Compound  Space group  System  Theory  Remark  Result
Mg2TeO5  C2/c  hole transport  r²SCAN+SOC  -  Seebeck coefficient (1e+18 cm⁻³ doping, 600 K) 784 uV/K; Seebeck coefficient (1e+19 cm⁻³ doping, 600 K) 586 uV/K; Seebeck coefficient (1e+20 cm⁻³ doping, 600 K) 388 uV/K; Seebeck coefficient (1e+21 cm⁻³ doping, 600 K) 195 uV/K
BaPbSi2O6  Cmcm  holes  HSE06+SOC  -  Seebeck coefficient (1e+18 cm⁻³ doping, 600 K) 796 uV/K; Seebeck coefficient (1e+19 cm⁻³ doping, 600 K) 597 uV/K; Seebeck coefficient (1e+20 cm⁻³ doping, 600 K) 399 uV/K; Seebeck coefficient (1e+21 cm⁻³ doping, 600 K) 202 uV/K
MgNb2O6 (magnesium niobate)  C2/m  hole transport  HSE06+SOC  -  Seebeck coefficient (1e+18 cm⁻³ doping, 600 K) 825 uV/K; Seebeck coefficient (1e+19 cm⁻³ doping, 600 K) 626 uV/K; Seebeck coefficient (1e+20 cm⁻³ doping, 600 K) 428 uV/K; Seebeck coefficient (1e+21 cm⁻³ doping, 600 K) 234 uV/K
CdInSbSe  R3m  holes  HSE06+SOC  -  Seebeck coefficient (1e+18 cm⁻³ doping, 600 K) 127 uV/K; Seebeck coefficient (1e+19 cm⁻³ doping, 600 K) 237 uV/K; Seebeck coefficient (1e+20 cm⁻³ doping, 600 K) 103 uV/K
CuZn2AlTe4  I-42m  holes  r²SCAN+SOC  -  Seebeck coefficient (1e+18 cm⁻³ doping, 600 K) 564 uV/K; Seebeck coefficient (1e+19 cm⁻³ doping, 600 K) 368 uV/K; Seebeck coefficient (1e+20 cm⁻³ doping, 600 K) 186 uV/K; Seebeck coefficient (1e+21 cm⁻³ doping, 600 K) 70 uV/K
BaSr2Hf2O7  I4/mmm  hole transport  HSE06+SOC  -  Seebeck coefficient (1e+18 cm⁻³ doping, 600 K) 737 uV/K; Seebeck coefficient (1e+19 cm⁻³ doping, 600 K) 539 uV/K; Seebeck coefficient (1e+20 cm⁻³ doping, 600 K) 344 uV/K; Seebeck coefficient (1e+21 cm⁻³ doping, 600 K) 175 uV/K
TiNb2O7 (titanium niobium oxide)  Cm  conduction electrons  HSE06+SOC  -  Seebeck coefficient (1e+18 cm⁻³ doping, 600 K) -584 uV/K; Seebeck coefficient (1e+19 cm⁻³ doping, 600 K) -386 uV/K; Seebeck coefficient (1e+20 cm⁻³ doping, 600 K) -195 uV/K; Seebeck coefficient (1e+21 cm⁻³ doping, 600 K) -31 uV/K
SnSe5  C2/m  conduction electrons  HSE06+SOC  -  Seebeck coefficient (1e+18 cm⁻³ doping, 600 K) -518 uV/K; Seebeck coefficient (1e+19 cm⁻³ doping, 600 K) -326 uV/K; Seebeck coefficient (1e+20 cm⁻³ doping, 600 K) -163 uV/K; Seebeck coefficient (1e+21 cm⁻³ doping, 600 K) -53 uV/K
Mg2Cd2Te3Se  C2  hole transport  HSE06+SOC  -  Seebeck coefficient (1e+18 cm⁻³ doping, 600 K) 609 uV/K; Seebeck coefficient (1e+19 cm⁻³ doping, 600 K) 413 uV/K; Seebeck coefficient (1e+20 cm⁻³ doping, 600 K) 228 uV/K; Seebeck coefficient (1e+21 cm⁻³ doping, 600 K) 86 uV/K
ZrAl3-type Pd3Tl  I4/mmm  hole transport  r²SCAN+SOC  The undoped crystal's own electrons and holes change the coefficient by 10 μV/K or more up to 10²¹ per cm³ at 300 K, up to 10²¹ at 600 K and up to 10²¹ at 900 K, and the second set's often at heavier doping and lower temperature too. Those values, of which some even have their sign reversed, hang on the overlap, and on giving electrons and holes the same relaxation time  Seebeck coefficient (1e+18 cm⁻³ doping, 600 K) 3 uV/K; Seebeck coefficient (1e+19 cm⁻³ doping, 600 K) 3 uV/K; Seebeck coefficient (1e+20 cm⁻³ doping, 600 K) 3 uV/K; Seebeck coefficient (1e+21 cm⁻³ doping, 600 K) 3 uV/K
Ba2Bi2O7  Imma  conduction electrons  HSE06+SOC  -  Seebeck coefficient (1e+18 cm⁻³ doping, 600 K) -443 uV/K; Seebeck coefficient (1e+19 cm⁻³ doping, 600 K) -250 uV/K; Seebeck coefficient (1e+20 cm⁻³ doping, 600 K) -92 uV/K
elpasolite K2NaScF6  Fm-3m  conduction electrons  r²SCAN+SOC  The electrons are so heavy that they may hop rather than move in bands, which the calculation assumes  Seebeck coefficient (1e+18 cm⁻³ doping, 600 K) -915 uV/K; Seebeck coefficient (1e+19 cm⁻³ doping, 600 K) -717 uV/K; Seebeck coefficient (1e+20 cm⁻³ doping, 600 K) -518 uV/K; Seebeck coefficient (1e+21 cm⁻³ doping, 600 K) -320 uV/K
LiSr2Si3  Fddd  electrons  r²SCAN+SOC  The undoped crystal's own electrons and holes change the coefficient by 10 μV/K or more up to 10²⁰ per cm³ at 300 K, up to 10²⁰ at 600 K and up to 10²¹ at 900 K, and the second set's often at heavier doping and lower temperature too. Those values, of which some even have their sign reversed, hang on the gap, and on giving electrons and holes the same relaxation time. r2SCAN usually makes a gap too narrow. HSE06 gives these bands no gap  Seebeck coefficient (1e+18 cm⁻³ doping, 600 K) -22 uV/K; Seebeck coefficient (1e+19 cm⁻³ doping, 600 K) -27 uV/K; Seebeck coefficient (1e+20 cm⁻³ doping, 600 K) -79 uV/K; Seebeck coefficient (1e+21 cm⁻³ doping, 600 K) -117 uV/K
KLaFe(CN)6 (potassium lanthanum hexacyanoferrate(II))  P-31c  hole transport  r²SCAN+SOC  The holes are so heavy that they may hop rather than move in bands, which the calculation assumes  Seebeck coefficient (1e+18 cm⁻³ doping, 600 K) 761 uV/K; Seebeck coefficient (1e+19 cm⁻³ doping, 600 K) 563 uV/K; Seebeck coefficient (1e+20 cm⁻³ doping, 600 K) 364 uV/K; Seebeck coefficient (1e+21 cm⁻³ doping, 600 K) 165 uV/K
PbSe2 (lead diselenide)  Pa-3  conduction electrons  r²SCAN+SOC  The undoped crystal's own electrons and holes change the coefficient by 10 μV/K or more up to 10¹⁹ per cm³ at 600 K and up to 10²⁰ at 900 K, and the second set's often at heavier doping and lower temperature too. Those values, of which some even have their sign reversed, hang on the gap, and on giving electrons and holes the same relaxation time. r2SCAN usually makes a gap too narrow. HSE06 gives these bands a gap of 0.32 eV  Seebeck coefficient (1e+18 cm⁻³ doping, 600 K) 41 uV/K; Seebeck coefficient (1e+19 cm⁻³ doping, 600 K) -210 uV/K; Seebeck coefficient (1e+20 cm⁻³ doping, 600 K) -241 uV/K; Seebeck coefficient (1e+21 cm⁻³ doping, 600 K) -137 uV/K
3R-copper indium oxide  -  conduction electrons  HSE06+SOC  -  Seebeck coefficient (1e+18 cm⁻³ doping, 600 K) -485 uV/K; Seebeck coefficient (1e+19 cm⁻³ doping, 600 K) -289 uV/K; Seebeck coefficient (1e+20 cm⁻³ doping, 600 K) -118 uV/K
SrTaSbO6  P-31c  hole transport  HSE06+SOC  The holes are so heavy that they may hop rather than move in bands, which the calculation assumes  Seebeck coefficient (1e+18 cm⁻³ doping, 600 K) 864 uV/K; Seebeck coefficient (1e+19 cm⁻³ doping, 600 K) 665 uV/K; Seebeck coefficient (1e+20 cm⁻³ doping, 600 K) 467 uV/K; Seebeck coefficient (1e+21 cm⁻³ doping, 600 K) 270 uV/K
rhombohedral silver bismuth selenide  R-3m  conduction electrons  r²SCAN+SOC  The undoped crystal's own electrons and holes change the coefficient by 10 μV/K or more up to 10¹⁸ per cm³ at 300 K, up to 10¹⁹ at 600 K and up to 10²⁰ at 900 K, and the second set's often at heavier doping and lower temperature too. Those values, of which some even have their sign reversed, hang on the gap, and on giving electrons and holes the same relaxation time. r2SCAN usually makes a gap too narrow. HSE06 gives these bands a gap of 0.38 eV  Seebeck coefficient (1e+18 cm⁻³ doping, 600 K) 91 uV/K; Seebeck coefficient (1e+19 cm⁻³ doping, 600 K) -106 uV/K; Seebeck coefficient (1e+20 cm⁻³ doping, 600 K) -153 uV/K; Seebeck coefficient (1e+21 cm⁻³ doping, 600 K) -78 uV/K
kesterite CZTS  -  hole transport  HSE06+SOC  -  Seebeck coefficient (1e+18 cm⁻³ doping, 600 K) 682 uV/K; Seebeck coefficient (1e+19 cm⁻³ doping, 600 K) 485 uV/K; Seebeck coefficient (1e+20 cm⁻³ doping, 600 K) 291 uV/K; Seebeck coefficient (1e+21 cm⁻³ doping, 600 K) 120 uV/K
KPO2F2  Pnma  holes  r²SCAN+SOC  The holes are so heavy that they may hop rather than move in bands, which the calculation assumes  Seebeck coefficient (1e+18 cm⁻³ doping, 600 K) 808 uV/K; Seebeck coefficient (1e+19 cm⁻³ doping, 600 K) 609 uV/K; Seebeck coefficient (1e+20 cm⁻³ doping, 600 K) 411 uV/K; Seebeck coefficient (1e+21 cm⁻³ doping, 600 K) 210 uV/K
BaTiOF4  Pbcm  hole transport  HSE06+SOC  -  Seebeck coefficient (1e+18 cm⁻³ doping, 600 K) 748 uV/K; Seebeck coefficient (1e+19 cm⁻³ doping, 600 K) 550 uV/K; Seebeck coefficient (1e+20 cm⁻³ doping, 600 K) 351 uV/K; Seebeck coefficient (1e+21 cm⁻³ doping, 600 K) 149 uV/K
ZrGeF6  P2/c  conduction electrons  HSE06+SOC  -  Seebeck coefficient (1e+18 cm⁻³ doping, 600 K) -772 uV/K; Seebeck coefficient (1e+19 cm⁻³ doping, 600 K) -574 uV/K; Seebeck coefficient (1e+20 cm⁻³ doping, 600 K) -376 uV/K; Seebeck coefficient (1e+21 cm⁻³ doping, 600 K) -180 uV/K
Ba4SnF10  I4/m  electrons  r²SCAN+SOC  -  Seebeck coefficient (1e+18 cm⁻³ doping, 600 K) -709 uV/K; Seebeck coefficient (1e+19 cm⁻³ doping, 600 K) -511 uV/K; Seebeck coefficient (1e+20 cm⁻³ doping, 600 K) -314 uV/K; Seebeck coefficient (1e+21 cm⁻³ doping, 600 K) -124 uV/K
Sr2Ca2Bi2Se  I4/mmm  hole transport  r²SCAN+SOC  The undoped crystal's own electrons and holes change the coefficient by 10 μV/K or more up to 10¹⁸ per cm³ at 900 K, and the second set's often at heavier doping and lower temperature too. Those values hang on the gap, and on giving electrons and holes the same relaxation time. r2SCAN usually makes a gap too narrow. HSE06 gives these bands a gap of 0.48 eV  Seebeck coefficient (1e+18 cm⁻³ doping, 600 K) 453 uV/K; Seebeck coefficient (1e+19 cm⁻³ doping, 600 K) 270 uV/K; Seebeck coefficient (1e+20 cm⁻³ doping, 600 K) 130 uV/K